First-principles data

Crystal	Symmetry	Theory	Bulk elastic modulus [GPa]	expt.
Y$_{2}$Pt$_{3}$Al$_{5}$	Cmc2$_{1}$, orthorhombic	r2SCAN meta-GGA	123	-
Ti5CN4	I4/m	r2SCAN meta-GGA	289	-
V2Ga5	P4/mbm	r2SCAN meta-GGA	107	-
Lu5Y5Ni4Pt4Cu2Pb2Sb8	I-4	r2SCAN meta-GGA	98	-
CrMoN$_{4}$	P$\bar{6}$m2, hexagonal	r2SCAN meta-GGA	268	-
MgIn	P4/mmm	r2SCAN meta-GGA	48	-
PdPtSe$_{2}$	Pmmm, orthorhombic	r2SCAN meta-GGA	101	-
LaScTe$_{2}$	R$\bar{3}$m, rhombohedral	r2SCAN meta-GGA	62	-
Na$_{5}$CuSb$_{2}$	R$\bar{3}$m, rhombohedral	r2SCAN meta-GGA	24	-
AlB2-type CaB$_{2}$	-	r2SCAN meta-GGA	125	-
Al$_{4}$Si$_{3}$O$_{12}$	Pnma, orthorhombic	r2SCAN meta-GGA	98	-
TiS$_{2}$	R$\bar{3}$m, rhombohedral	r2SCAN+D4	37	TiS2 (P-3m1): bulk modulus 45.9 GPa
V$_{4}$CP$_{3}$	P6$_{3}$/mmc, hexagonal	r2SCAN meta-GGA	207	-
RbAuO$_{2}$	Pmmm, orthorhombic	r2SCAN meta-GGA	53	-
TbBeGeH	P4/nmm, tetragonal	r2SCAN meta-GGA	93	-
ZnNi$_{3}$O$_{7}$	R$\bar{3}$, rhombohedral	r2SCAN meta-GGA	122	-
HgH$_{2}$PO$_{4}$	P2$_{1}$/c, monoclinic	r2SCAN+rVV10	28	-
ZnO	-	r2SCAN meta-GGA	150	bulk modulus 142.6 GPa (zincite, single crystal, 298 K, adiabatic, constant electric field)
YTh$_{2}$As$_{2}$Se	Immm, orthorhombic	r2SCAN+rVV10	100	-
MgPtSn	P6$_{3}$mc, hexagonal	r2SCAN meta-GGA	76	-
X1-Lu$_{2}$SiO$_{5}$	-	r2SCAN meta-GGA	124	Lu2SiO5 (C2/c): bulk modulus 135 GPa
BaHf2Sn4	I4/mmm	r2SCAN meta-GGA	70	-
TiMn$_{2}$ Laves phase	-	r2SCAN meta-GGA	87	-
Mg$_{11}$SnAs$_{8}$	P$\bar{3}$m1, trigonal	r2SCAN+rVV10	59	-